Simulation summary

NiSi₂ (Fm3̄m, cubic), neutral Ni vacancy, reference state for the removed atom: pure Ni
functional: PBEsol on rescaled r2SCAN geometries
remark: not checked against measurements
defect formation energy: 2.4 eV